1. La substitution for Hf at the (110) twin boundary in m-HfO₂, most stable site, charge -1, one solute atom per 1.15 nm²: DFT (r2SCAN) (remark: no finite-size charge correction) distance between the lanthanum solute and its closest oxygen neighbor 2.28 angstrom, La solute charge from Bader analysis 2.15 e, V_Vor(La solute) 12.2 Å³
2. bixbyite In₂O₃, zinc-for-indium substitution complexed with a nitrogen-for-oxygen substitution (Zn(In)–N(O)), q = -1, S = 1/2, 6-fold coordinated In site with a mean O–In distance of 2.19 Å, approximate C1 symmetry: r2SCAN on HSE06 geometries net unpaired spin on all indium atoms combined -0.02 electrons, net unpaired spin on all nitrogen atoms combined 0.87 electrons, net unpaired spin on all oxygen atoms combined 0.13 electrons, net unpaired spin on all zinc atoms combined 0.02 electrons
3. a shorted capacitor of polar (Pca21) ZrO2 (001) between Ti-ended TiN(111) electrodes, 8 cation planes thick, rock-salt TiN strained to fit the film, abrupt single-domain model, polarization counted from cubic fluorite, with 1/2 H added for each outermost cation at its top interface, at the top electrode: TASK on r2SCAN+rVV10 geometries (remark: the same calculation in r2SCAN+rVV10 missed its lab check; a band edge is near the Fermi level in r2SCAN+rVV10, so carriers may spill into the film; electrons in the film probably pin an interface's barrier; includes any change in the interface's bonding) change in electron barrier height on polarisation reversal (pointing away from the electrode minus towards it) 0.00 eV
4. Si₂Cl₆ adsorbate on the unpassivated Ta-terminated θ-TaN(0001) surface, molecular adsorption, coverage 1.12 nm⁻²: vdW-DF2 (remark: the same calculation in r2SCAN+rVV10 missed its lab check; the surface is metastable, as it has a lower form; at best metastable, as a reacted form is lower in r2SCAN+rVV10) adsorbate binding energy E_b (more negative = stronger binding) -0.37 eV